Simulation summary

With HSE, we obtain for MgAlGaSe4 in P2 (2 + 2 superlattice) a calculated density of 4.086 g/cm3, a mean nearest-neighbour distance of 2.437 Å, a unit-cell parameter a of 5.470 Å, a b-axis lattice constant of 10.94 Å, a unit-cell parameter c of 5.935 Å and a β (conventional cell) of 90.00 °.
Calculations on HfTiV6 in No. 99 ((1+1) SL) with PET-MAD-S 1.6 (machine-learned potential) yield a mean atomic volume of 15.0 Å³/atom.
With EAM (force field), we obtain for PtAuAg2 in No. 166 ((1+1) SL) a C44 of 30.11 GPa, a VRH Poisson's ratio of 0.377, an isotropic aggregate VP of 3.670 km/s, a transverse elastic wave velocity in the polycrystal of 1.631 km/s and a ΘD (elastic) of 217.2 K.
With rVV10, we obtain for ZrWSe4 in R3m (1 + 1 superlattice) a B0 of 44 GPa.
Calculations on Zr2Sc2Co3Ga in No. 123 ((4+4) SL) with GGA-PBEsol yield a mean atomic volume of 15.8 Å³/atom.
Calculations on GdYIn2Al4 in P4/mmm (1 + 1 superlattice) with GGA-PBEsol yield a C13 of 34.50 GPa, a C33 of 142.8 GPa, a C44 of 57.46 GPa, a maximum local spin moment of 7.015 μ_B, a VRH Poisson's ratio of 0.193 and an isotropic aggregate VP of 4.989 km/s.
With DD-r2SCANH, we obtain for Sr2MgZnP2F2 in No. 115 ((1+1) SL) a strong-absorption edge at α = 10 × 10⁴ cm⁻¹ of 4.071 eV, a reflectance R at λ = 589 nm of 18.62 %, a refractive index n (λ = 589 nm) of 2.518, an extinction coefficient at 589 nm of 0.000, a refractive index n (λ = 193 nm) of 1.802 and an extinction coefficient at 193 nm of 2.553.
Calculations on Nb4Se3S3 in No. 6 ((1+1) SL) with LDA (remark: doubtful: the cell's symmetry or starting geometry may have kept it from a lower structure) yield an electronic density of states near the Fermi level (within about 0.4 eV) of 0.499 states/eV per atom.